r2SCAN meta-GGA predicts that the (121) facet of MnAl4 (space group I4/m) (remark: on (121), next to Al and Mn) has a r2SCAN dissociative adsorption energy of N2 (adjacent fragments) of -1.41 eV. r2SCAN+rVV10 gives BaSrBi3 (space group Pnna) a formation energy of -0.90 eV atom⁻¹. r2SCAN, without spin-orbit coupling, over all directions gives ZnAlAsS (space group Pmm2) a conduction-band effective mass of 0.30 m_0. r2SCAN meta-GGA gives monoclinic wolframite-type copper(II) tungstate an elongation of the Wulff shape of 1.15, a flatness of the Wulff polyhedron of 1.14, a dominant facet family's share of the equilibrium crystal shape (ECS) area of 39 %, an area-weighted mean surface energy from the Wulff construction of 0.714 J/m^2 and an energy of formation for a particle 5 nanometres in size of -1.719 eV atom⁻¹. r2SCAN meta-GGA gives Pt8Ga7Sn8Te (space group F-43m) a shear modulus G of 29 GPa and a Young's modulus (Y) of 81 GPa. HSE06 hybrid DFT gives AgZn2O(BO3) (space group P21/c) a formation energy of -1.54 eV atom⁻¹. r2SCAN meta-GGA predicts that Hf3NbMn8 (space group P3m1) (spin-restricted) has a bulk modulus B of 232 GPa. r2SCAN+rVV10 gives RbCu2Sb2 (space group C2/m) a surface energy of the most stable facet and termination of 0.42 J/m^2 and an electron work function for the energetically most favorable surface orientation and termination of 1.53 eV. HSE06 hybrid DFT gives Cs2AgHg2Br8 (space group C2/m) a theoretical energy gap of 1.25 eV. r2SCAN+rVV10 gives YNbGe (space group P4/nmm) a bulk modulus B of 110 GPa. r2SCAN meta-GGA gives interstitial H in MgTa2N4 (space group Cmcm) an excess volume of the cell with one added H atom over the pristine cell of 3.0 Å^3 and a change in total magnetic moment of the cell on adding one H atom of 0.00 Bohr magnetons. HSE06 hybrid DFT predicts that Ba4PdTaO8 (space group Cmmm) has a theoretical Eg (direct) of 2.56 eV. r2SCAN meta-GGA gives a dilute V impurity in Ir2B (space group P63/mmc) an enthalpy of solution of V of -1.30 eV, a ΔH_sol(V) at saturation of 0.92 eV and a volume change per V solute atom of -0.9 Å^3. r2SCAN meta-GGA predicts that Pd2TlIn2 (space group P-3m1) has a volume of 20.7 Å3/atom. optB86b-vdW gives TaNbS4 (space group Pm) a magnetic moment per atom of 0.00 μB/atom. r2SCANh predicts that Sr7MgTa16O48 (space group Cm) has a formation energy of -3.27 eV atom⁻¹. revTPSS gives Ti2Ni3Cu3 (space group R32) a formation energy of -0.26 eV atom⁻¹. r2SCAN meta-GGA predicts that CeCuAsH (space group P-3m1) has a volume of 16.3 Å3/atom. band alignment (HSE06, as a correction to r2SCAN+rVV10) gives the (01-12) facet of delafossite copper tantalum nitride (remark: the crystal distorts in a learned potential) a HSE06 limiting barrier height for carriers from GaAs of -0.24 eV, a hole barrier height Φh from GaAs (HSE06, most stable facet) of 0.31 eV and an electron injection barrier from GaAs at the most stable face (HSE06) of -0.24 eV. DFT (PBEsol) gives MgZrBi (space group P4/nmm) a bulk modulus B of 67 GPa. r2SCAN meta-GGA gives MnB4 (space group Pnnm) a shear modulus G of 264 GPa. r2SCAN meta-GGA predicts that ErTi4N6 (space group Cmcm) has a volumetric mass density of 6.42 g/cc, an energy relative to competing phases of -31 meV atom⁻¹ and an electronic density of states at the Fermi level N(EF) of 0.16 per eV per atom. a search for hops corrected in HSE06 (with a learned potential, which alone relaxed some or all structures) predicts that Magnéli phase tetravanadium heptoxide (ion: H, by: interstitial, directions: 1) has a HSE06-calculated migration energy Em of H_i along the easiest route of 1.288 eV. r2SCAN meta-GGA predicts that ZrRh2Cd (space group Fm-3m) has a volume of 16.6 Å3/atom. r2SCAN+rVV10 gives zirconium tritelluride (space group P21/m) a magnetic moment per atom of 0.00 μB/atom. r2SCAN meta-GGA predicts that the (010) facet of Nd3Ru2Ga3 (space group Cmcm) has a surface energy per unit area of 0.85 J/m^2. r2SCAN meta-GGA predicts that Rb3Y(BO3)2 (space group P-3m1) has a bulk modulus B of 51 GPa. r2SCAN meta-GGA predicts that Ag2HgSe2 (space group P21/c) has a volumetric mass density of 8.29 g/cc, an energy relative to competing phases of 7 meV atom⁻¹ and an atomization energy per atom of 2.43 eV atom⁻¹. r2SCAN meta-GGA gives ScZr5N4 (space group C2/m) a volume of 14.5 Å3/atom. r2SCAN+rVV10 gives the (101) facet of ZrNbAl6 (space group P4/mmm) an E_vac − EF of 4.42 eV. r2SCAN+U gives the (311) facet of Rb2LiFeF6 (space group Fm-3m) a surface energy per unit area of 0.45 J/m^2. the study of doping limits (r2SCAN, against HSE06's band edges) gives indium zinc sulfide (space group I-4) an n-type doping limit below the conduction band minimum of 0.12 eV and an E_pin(p-type) − E_VBM of 1.25 eV.